DFT results

In experiments on MgI2 (P-3m1), the formation enthalpy is -1.26 eV/atom (trigonal).
Q: What does DFT-LDA give for CdI2-type magnesium iodide in P-3m1?
A: The formation energy is -1.52 eV/atom.

Task: estimate the rev-vdW-DF2 result for Pb2HgH6 in I4/mmm.
Answer: density of states at the Fermi level 0.152 states/eV per atom